First-principles data

We ran r²SCAN on cubic CoCu$_{2}$O$_{4}$ (space group Fd$\bar{3}$m) and found that its largest atomic moment is 2.06 μB, its magnetisation is 0.12 T and its size of the spin polarisation at Fermi level is 3 %.